{"formula": "bare (110)-oriented tungsten surface", "case": "ordered monolayer of the phosphonic acid C6H2F5O3P (R-PO(OH)2 → RPO3H* + ½ H2, R = pentafluorophenyl), 4.04 molecules per nm², 2 per cell", "xc": "rev-vdW-DF2", "remark": "this kind of calculation missed its lab check; such changes were mostly too negative", "change in work function after coating (Δφ) [eV]": -1.12}